First-principles data

At the DFT (r2SCAN) level, orthorhombic perovskite magnesium titanium trioxide (space group Pnma) shows a min. optical phonon freq. at Γ (imag. as negative) of -144.1 cm-1, a mean high-frequency relative permittivity of 5.574 and a directionally averaged long-wavelength refractive index of 2.361. In the lab, MgTiO3 (geikielite (hexagonal), R-3) shows a refractive index of 2.19 (mean index).
According to rVV10, trigonal Ti3S2Se4 (space group P-3m1) has a min. optical phonon freq. at Γ (imag. as negative) of 25.31 cm-1.
At the DFT-PBEsol level, orthorhombic Rh3AsP (space group I2_12_12_1) (ε_biax = +2.4% in the (100) plane, all other strains zero) shows a min. optical phonon freq. at Γ (imag. as negative) of -71.46 cm-1.
According to PET-OMat-S (machine-learned potential), hexagonal AlNaPH (space group P6_3mc) has a min. optical phonon freq. at Γ (imag. as negative) of 73.36 cm-1.
At the DFT (r2SCAN) level, tetragonal Cu3AsSe4 (space group I-42m) (uniaxially strained by -0.8% along [001]) shows a min. optical phonon freq. at Γ (imag. as negative) of 61.15 cm-1.
According to vdW-DF-C09, rhombohedral carbon (C) (space group R-3m) (uniaxially strained by +2.4% along [0001]) has a min. optical phonon freq. at Γ (imag. as negative) of 27.80 cm-1.
At the DFT-PBEsol level, Cs2GeCl5Br (space group I4mm) (+1.6% uniaxial strain along [110], other dimensions held) shows a min. optical phonon freq. at Γ (imag. as negative) of 42.46 cm-1.
At the DFT (r2SCAN) level, monoclinic AlCdCuS3 (space group Cm) (biaxial ε_∥ = +1%, (001) plane) shows a min. optical phonon freq. at Γ (imag. as negative) of 60.92 cm-1.
According to DFT-PBEsol, tetragonal AuPtPdTi (space group I-4m2) has a min. optical phonon freq. at Γ (imag. as negative) of 128.7 cm-1, a phonon-induced electrical resistivity parallel to the basal plane at room temperature of 12.61 μΩ cm, a c-axis ρ_e-ph at room temperature of 6.893 μΩ cm, an electron-phonon coupling constant λ of 0.147 and an electron mean free path λ (300 K) of 15.58 nm.
At the PET-MAD-S 1.6 (machine-learned potential) level, V4MoAl (space group P4/mmm) shows a min. optical phonon freq. at Γ (imag. as negative) of 104.0 cm-1.
According to PET-MAD-S 1.6 (machine-learned potential), LaTiPt2Ga (space group I-4m2) has a min. optical phonon freq. at Γ (imag. as negative) of 84.56 cm-1.
At the MACE-MPA-0 (machine-learned potential) level, tetragonal Cu2MgB2 (space group I4/mmm) shows a min. optical phonon freq. at Γ (imag. as negative) of 125.0 cm-1.
At the HISS level, monoclinic Hg2Cd2Mg2TeS5 (space group C2) (uniaxially strained by +3% along [010]) shows a min. optical phonon freq. at Γ (imag. as negative) of 26.52 cm-1.
According to EAM (force field), trigonal Mo5Ta4 (space group P-3m1) has a min. optical phonon freq. at Γ (imag. as negative) of 91.50 cm-1.
At the DFT (r2SCAN) level, cubic InIrTiSr (space group F-43m) shows a min. optical phonon freq. at Γ (imag. as negative) of 105.3 cm-1.
According to DFT-PBEsol, trigonal lithium gallium diselenide (LiGaSe2) (space group P3m1) has a min. optical phonon freq. at Γ (imag. as negative) of 48.17 cm-1.
According to GFN1-xTB (tight binding), η-Ti3N2 (at 20 gigapascals) has a min. optical phonon freq. at Γ (imag. as negative) of 166.1 cm-1.
According to DFT-PBEsol, spinel cadmium gallium oxide has a min. optical phonon freq. at Γ (imag. as negative) of 129.1 cm-1, a mean high-frequency relative permittivity of 4.620, a directionally averaged long-wavelength refractive index of 2.149 and a birefringence (n_e − n_o) of 0.000.
According to DFT (r2SCAN), palmierite-type Ba3Nb2O8 (space group R-3m) (-3% biaxial strain in the (10-10) plane) has a min. optical phonon freq. at Γ (imag. as negative) of -58.07 cm-1, a mean high-frequency relative permittivity of 3.612 and a directionally averaged long-wavelength refractive index of 1.901.
At the r²SCAN+D3(BJ) level, double perovskite LuBa2SbO6 shows a min. optical phonon freq. at Γ (imag. as negative) of 69.39 cm-1, a mean high-frequency relative permittivity of 4.026, a directionally averaged long-wavelength refractive index of 2.006 and a birefringence (n_e − n_o) of 0.000.
At the PET-MAD-S 1.6 (machine-learned potential) level, rhombohedral Ge4SSeTe2 (space group R3m) (at 6 gigapascals) shows a min. optical phonon freq. at Γ (imag. as negative) of 46.54 cm-1.
According to DFT (r2SCAN), tetragonal Mn2Sr2OS2F2 (space group I4/mmm) has a min. optical phonon freq. at Γ (imag. as negative) of 62.80 cm-1.
At the DFT (r2SCAN) level, orthorhombic ditantalum pentoxide (Ta2O5) (space group Cmmm) (at 9 gigapascals) shows a min. optical phonon freq. at Γ (imag. as negative) of -49.13 cm-1.
At the DFT (r2SCAN) level, Al2SnSe (space group I-42d) (+2% biaxial strain in the (110) plane) shows a min. optical phonon freq. at Γ (imag. as negative) of 73.98 cm-1.